Computed values

According to r2SCAN with HSE06 band edges, Si (110) with a Ca5Si3 overlayer, with interfacial S (remark: this method failed its lab check) has an electron barrier of 0.68 eV and a hole barrier of 0.44 eV.
According to r2SCAN+rVV10 with HSE06 band edges, a PtSe2 (0001) [P-3m1] contact on Xe (111) [Fm-3m] (remark: this method failed a lab check: a barrier's change between two metals on one substrate) has an electron barrier of 3.83 eV and a hole barrier of 3.14 eV.
At the r2SCAN+rVV10 with HSE06 band edges level, a TmMg (110) [Pm-3m] contact on Mg2Sn (111) [Fm-3m] (remark: this method failed a lab check: a barrier's change between two metals on one substrate; 4f levels left out) shows an electron barrier of -0.11 eV and a hole barrier of 0.15 eV.
At the r2SCAN+rVV10 with HSE06 band edges level, P63/mmc AuSn(10-10) on P-3m1 MgBe2N2(10-11) (remark: this method failed a lab check: a barrier's change between two metals on one substrate) shows an electron barrier of 3.74 eV and a hole barrier of 1.69 eV.
According to r2SCAN with HSE06 band edges, ZnO (0001) with a HfGe2 overlayer (remark: this method failed its lab check) has an electron barrier of -0.75 eV and a hole barrier of 3.25 eV.
At the r2SCAN+rVV10 with HSE06 band edges level, an AuSn4 (001) [Ccce] contact on Si (111) [Fd-3m] (remark: this method failed a lab check: a barrier's change between two metals on one substrate) shows an electron barrier of 0.75 eV and a hole barrier of 0.37 eV.
At the r2SCAN with hybrid band edges level, HfSiO4/InAs (remark: a learned potential made the glass; this method failed its lab check) shows an electron barrier of 4.222 eV and a hole barrier of 3.103 eV.
According to r2SCAN+rVV10 with HSE06 band edges, a Bi (0001) [R-3m] contact on WSe2 (0001) [P6_3/mmc] (remark: this method failed a lab check: a barrier's change between two metals on one substrate) has an electron barrier of 0.28 eV and a hole barrier of 1.14 eV.
According to r2SCAN with HSE06 band edges, InGaP2 (110) with a TiB overlayer (remark: this method failed its lab check) has an electron barrier of 0.86 eV and a hole barrier of 0.87 eV.
According to r2SCAN+rVV10 with HSE06 band edges, a MnGa (001) [P4/mmm] contact on ZnTe (100) [F-43m] (remark: this method failed a lab check: a barrier's change between two metals on one substrate) has an electron barrier of 1.66 eV and a hole barrier of 0.37 eV.
According to r2SCAN+rVV10 with HSE06 band edges, monolayer MoSe2 on W(110) (remark: this method failed a lab check: a barrier's change between two contacts, against spectra) has an electron barrier of 0.802 eV and a hole barrier of 1.003 eV.
According to r2SCAN with HSE06 band edges, InAs (001) with a NbB2 overlayer (remark: this method failed a lab check: a barrier's change between two contacts on one III–V crystal; this method failed a lab check: a barrier's change between two nitrides or other such compounds on Si or Ge) has an electron barrier of -0.55 eV and a hole barrier of 0.80 eV.
At the r2SCAN+rVV10 with HSE06 band edges level, an IrO2 (110) [P4_2/mnm] contact on Ba5Sb4 (100) [Cmce] (remark: this method failed a lab check: a barrier's change between two metals on one substrate) shows an electron barrier of 0.69 eV and a hole barrier of 0.02 eV.
At the r2SCAN with HSE06 band edges level, GaAs (110) with a ScZn overlayer (remark: this method failed its lab check) shows an electron barrier of 0.37 eV and a hole barrier of 0.85 eV.
At the r2SCAN with HSE06 band edges level, Fe5Si3 on Si(111), with segregated P (remark: this method failed its lab check) shows an electron barrier of 0.38 eV and a hole barrier of 0.74 eV.
According to r2SCAN+rVV10 with HSE06 band edges, monolayer ZrS3 on NbSe2 (remark: this method failed a lab check: a barrier's change between two contacts, against spectra) has an electron barrier of 1.056 eV and a hole barrier of 0.968 eV.
At the r2SCAN+rVV10 with HSE06 band edges level, a TiAl (110) [P4/mmm] contact on NaF (100) [Fm-3m] (remark: this method failed a lab check: a barrier's change between two metals on one substrate) shows an electron barrier of 2.53 eV and a hole barrier of 6.31 eV.
According to DFT-r2SCAN, iridium substitution for nickel at the NiSi(010)/Si(001) interface (sheet concentration of 1.69×10¹⁴ atoms/cm²) (remark: an idealized interface; this method failed its lab check) has an electron barrier of 0.56 eV and a hole barrier of 0.22 eV.
At the r2SCAN+rVV10 with HSE06 band edges level, R-3m SrSn2As2(0001) on F-43m ZnS(110) (remark: this method failed a lab check: a barrier's change between two metals on one substrate) shows an electron barrier of 1.26 eV and a hole barrier of 2.14 eV.
At the r2SCAN+rVV10 with HSE06 band edges level, a TiGa3 (101) [I4/mmm] contact on TeO2 (100) [P4_12_12] (remark: this method failed a lab check: a barrier's change between two metals on one substrate) shows an electron barrier of 1.35 eV and a hole barrier of 2.77 eV.
According to r2SCAN with hybrid band edges, Zn0.7Ti0.3O1.3/GaN (remark: a learned potential made the glass; this method failed a lab check: barrier for electrons) has an electron barrier of 0.507 eV.
At the DFT-r2SCAN level, F in an interstitial site at the interface between Sc3Si5(11-20) and the Si(001) substrate (sheet concentration of 1.12×10¹⁴ atoms/cm²) (remark: another sort of site lies lower; an idealized interface; this method failed its lab check) shows an electron barrier of 0.16 eV and a hole barrier of 0.61 eV.
According to r2SCAN with HSE06 band edges, β-Ga2O3 (001) with a TiCr2 overlayer (remark: this method failed its lab check) has an electron barrier of 0.06 eV and a hole barrier of 4.12 eV.
According to r2SCAN with HSE06 band edges, ZnTe (001) with a LaSi overlayer (remark: this method failed a lab check: a barrier's change between two contacts on one III–V crystal; this method failed a lab check: a barrier's change between two nitrides or other such compounds on Si or Ge) has an electron barrier of 0.92 eV and a hole barrier of 1.04 eV.